* fluorine-on-oxygen substitutional defect in InGaZnO4 (amorphous, low density, 4.75 g/cm³), fourfold O site in the pristine host, with Ga at 1.86 Å and Zn at 1.96, 2.00 and 2.07 Å: HISS (remark: a learned potential made the glass; not checked against measurements; one site in one model) transition level below conduction band (+1/-1) -0.23 eV